First-principles data

DFT (r2SCAN) gives HfPd2Cu (space group I4/mmm) a V/N of 15.3 Å^3/atom.

PET-OMat-S (machine-learned potential) predicts that δ-Pd2Al3 has a V/N of 16.3 Å^3/atom.

SevenNet-0 (machine-learned potential) gives GeTiO4 (space group Pmmm) a V/N of 10.3 Å^3/atom.

SevenNet-l3i5 (machine-learned potential) predicts that Cd3S2Te (space group Imm2) has a V/N of 29.2 Å^3/atom.

Stillinger-Weber (force field) predicts that Hg2STe (space group I-42d) has a V/N of 29.1 Å^3/atom.

MACE-MPA-0 (machine-learned potential) gives KYSiSe3S (space group P21) a V/N of 28.3 Å^3/atom.

DFT-PBEsol gives Y6PdBi2 (space group P-62m) a V/N of 27.4 Å^3/atom.

rVV10 gives MoVPt2Se8 (space group P2) a V/N of 22.0 Å^3/atom.